gaseous GeCl3(OAc), name: (acetato)trichlorogermane
functional: binary-encounter-Bethe (BEB) theory on Hartree-Fock orbitals with an ωB97M-V threshold
remark: not checked against measurements
maximum total electron-impact ionization cross section: 17.6 Å²
electron energy E$_{max}$ at peak ionization cross section: 80 eV

gaseous NHBr2, name: dibromoamine
functional: binary-encounter-Bethe (BEB) theory on Hartree-Fock orbitals with an ωB97M-V threshold
remark: not checked against measurements
maximum total electron-impact ionization cross section: 9.89 Å²
electron energy E$_{max}$ at peak ionization cross section: 67 eV

gaseous SiHMe2Cl, name: chlorodimethylsilane
functional: binary-encounter-Bethe (BEB) theory on Hartree-Fock orbitals with an ωB97M-V threshold
remark: not checked against measurements
maximum total electron-impact ionization cross section: 12.4 Å²
electron energy E$_{max}$ at peak ionization cross section: 70 eV

gaseous Si(NMe2)3(OEt), name: tris(dimethylamino)(ethoxy)silane
functional: binary-encounter-Bethe (BEB) theory on Hartree-Fock orbitals with an ωB97M-V threshold
remark: not checked against measurements
maximum total electron-impact ionization cross section: 32.2 Å²
electron energy E$_{max}$ at peak ionization cross section: 78 eV

gaseous BH2(iPr), name: isopropylborane
functional: binary-encounter-Bethe (BEB) theory on Hartree-Fock orbitals with an ωB97M-V threshold
remark: not checked against measurements
maximum total electron-impact ionization cross section: 10.8 Å²
electron energy E$_{max}$ at peak ionization cross section: 73 eV

gaseous HfCp2F2, name: bis(cyclopentadienyl)difluorohafnium
functional: binary-encounter-Bethe (BEB) theory on Hartree-Fock orbitals with an ωB97M-V threshold
remark: not checked against measurements; Hartree-Fock's electronic state may differ from DFT's
maximum total electron-impact ionization cross section: 25.4 Å²
electron energy E$_{max}$ at peak ionization cross section: 82 eV

gaseous SiHFCl2, name: dichlorofluorosilane
functional: binary-encounter-Bethe (BEB) theory on Hartree-Fock orbitals with an ωB97M-V threshold
maximum total electron-impact ionization cross section: 9.35 Å²

gaseous HN3, name: hydrazoic acid
functional: binary-encounter-Bethe (BEB) theory on Hartree-Fock orbitals with an ωB97M-V threshold
maximum total electron-impact ionization cross section: 4.75 Å²

gaseous ReF6, name: rhenium hexafluoride
functional: binary-encounter-Bethe (BEB) theory on Hartree-Fock orbitals with an ωB97M-V threshold
remark: not checked against measurements; Hartree-Fock's electronic state may differ from DFT's
maximum total electron-impact ionization cross section: 8.66 Å²
electron energy E$_{max}$ at peak ionization cross section: 130 eV

gaseous Nb(OH)4, name: tetrahydroxoniobium
functional: binary-encounter-Bethe (BEB) theory on Hartree-Fock orbitals with an ωB97M-V threshold
remark: not checked against measurements; Hartree-Fock's electronic state may differ from DFT's
maximum total electron-impact ionization cross section: 11.3 Å²
electron energy E$_{max}$ at peak ionization cross section: 94 eV

gaseous InMeBr2, name: dibromo(methyl)indium
functional: binary-encounter-Bethe (BEB) theory on Hartree-Fock orbitals with an ωB97M-V threshold
remark: not checked against measurements
maximum total electron-impact ionization cross section: 14.4 Å²
electron energy E$_{max}$ at peak ionization cross section: 67 eV

gaseous Ti(vinyl)4, name: tetravinyltitanium
functional: binary-encounter-Bethe (BEB) theory on Hartree-Fock orbitals with an ωB97M-V threshold
remark: not checked against measurements; Hartree-Fock's electronic state may differ from DFT's
maximum total electron-impact ionization cross section: 23.1 Å²
electron energy E$_{max}$ at peak ionization cross section: 72 eV

gaseous Si(NH2)(NMe2)2, name: amidobis(dimethylamido)silicon
functional: binary-encounter-Bethe (BEB) theory on Hartree-Fock orbitals with an ωB97M-V threshold
remark: not checked against measurements
maximum total electron-impact ionization cross section: 21.3 Å²
electron energy E$_{max}$ at peak ionization cross section: 74 eV

gaseous 1,3,5-C6H3F3, name: 1,3,5-trifluorobenzene
functional: binary-encounter-Bethe (BEB) theory on Hartree-Fock orbitals with an ωB97M-V threshold
maximum total electron-impact ionization cross section: 12.8 Å²

gaseous NEtMe, name: ethylmethylaminyl radical
functional: binary-encounter-Bethe (BEB) theory on Hartree-Fock orbitals with an ωB97M-V threshold
maximum total electron-impact ionization cross section: 9.95 Å²

gaseous SnMe2(vinyl), name: dimethyl(vinyl)tin
functional: binary-encounter-Bethe (BEB) theory on Hartree-Fock orbitals with an ωB97M-V threshold
remark: not checked against measurements
maximum total electron-impact ionization cross section: 15.2 Å²
electron energy E$_{max}$ at peak ionization cross section: 66 eV